Simulation summary

| Crystal | Symmetry | Case | Functional | Remark | Result |
|---|---|---|---|---|---|
| Cu | Fm-3m | Ir-N pair (Ir on Cu's site and interstitial N), 108-site supercell, 4.07 Å apart, sharing 1 host neighbour, N beside 6 Cu | PBEsol on rescaled r2SCAN geometries | not checked against measurements; may not be converged with the k-mesh | binding energy of the complex (positive if association is favoured) -0.002 eV |
| Ru | P6_3/mmc | Cu-F complex (substitutional Cu and off-center substitutional F on two Ru sites), 96-site cell, d_pair = 3.19 Å, site-to-site distance 2.65 Å, no host neighbors in common, CN(F–Ru) = 3 | PBEsol on rescaled r2SCAN geometries | the same calculation in r2SCAN missed its lab check on indium's pairs in Cu and Ag; may include binding to the vacancy beside F | binding energy of the complex (positive if association is favoured) 0.261 eV |
| Sn adatom on free-standing 1L 1H-WS2 with a WS6 nanopore (one W and all six S bonded to it absent) | - | - | RPBE on r2SCAN+rVV10 geometries | the same calculation in r2SCAN+rVV10 missed its lab check; the empty opening is metastable | E_sheet + E_free atom − E_sheet+atom at the most stable site 6.88 eV; energy of the lowest-energy site referenced to the adatom on the pristine sheet -6.41 eV |
| NiAl | Pm-3m | pair of substitutional Mn on the Al site and off-centre substitutional C on the Ni site, CsCl prototype, 108-site cell, d_pair = 1.90 Å, d_sites = 2.48 Å, 3 host atoms neighboring both defects, C adjacent to 1 Ni + 3 Al | PBEsol on rescaled r2SCAN geometries | not checked against measurements; the lone C has another site of nearly the same energy; may include binding to the vacancy beside C | binding energy of the complex (positive if association is favoured) 0.831 eV |
| Mo | Im-3m | Si-N pair (Si on Mo's site and interstitial N), 108-site supercell, 1.76 Å apart, sharing no host neighbours, N beside 5 Mo | PBEsol on rescaled r2SCAN geometries | not checked against measurements; the interaction reaches far, so further shells and periodic images may matter | binding energy of the complex (positive if association is favoured) 0.653 eV |
| RuAl | Pm-3m | interstitial O paired with Ti substituting for Al, CsCl-structured host, 108-site supercell, separation 3.43 Å, disjoint first-neighbour shells, local environment of O: 2 Al, 2 Ru | RPBE on rescaled r2SCAN geometries | not checked against measurements | binding energy of the complex (positive if association is favoured) -0.059 eV |
| Ir | Fm-3m | pair of Mn atoms, each substituting for Ir,, 108-site supercell, pair separation 2.73 Å, ideal site separation 2.72 Å, 4 common host neighbors, antiparallel spins | RPBE on rescaled r2SCAN geometries | the same calculation in r2SCAN missed its lab check on indium's pairs in Cu and Ag | binding energy of the complex (positive if association is favoured) -0.043 eV |
| CuAl2 | I4/mcm | interstitial O paired with Si substituting for Cu, θ phase, 96-atom host supercell | r²SCAN | not checked against measurements; the lone Si has another site of nearly the same energy | E_b of the most stable configuration found (E_b > 0 for attraction) 0.007 eV |